First-principles data

Task: estimate the B3PW91 result for Tl3SbTe3 (R3m, #160).
Answer: calculated band gap 1.3 eV

Task: estimate the r2SCAN+rVV10 result for W2S3Se (R3m).
Answer: calculated band gap 0.9 eV

Q: What does PBE give for YSc2InN4 (P4mm, #99) (at 7.5 GPa)?
A: The calculated band gap is 0.4 eV.

Experimentally, VN (NaCl type, Fm-3m) has a band gap of 0 eV (a metal, no gap).
Task: estimate the WC result for vanadium nitride (VN) (P6_3mc, #186).
Answer: calculated band gap 0.0 eV

Task: estimate the PBE result for In2AlGaAs4 (Pm, #6) (+2.25% biaxial strain in the (010) plane, other dimensions held).
Answer: calculated band gap 0.0 eV

Q: What does HSE06@PBE give for Li2BeSiO4 (Pc)?
A: The calculated band gap is 8.0 eV.

Experiment gives LiNbO3 (R3c) a band gap of 4.19 eV (ultraviolet reflectivity).
Task: estimate the PBE result for ferroelectric lithium niobate (started as R3c).
Answer: calculated band gap 3.5 eV

Q: What does GW (G₀W₀@PBE) give for Zn4SSe2Te (P3m1, #156) (+2.4% biaxial strain in the (0001) plane, other dimensions held)?
A: The calculated band gap is 1.1 eV.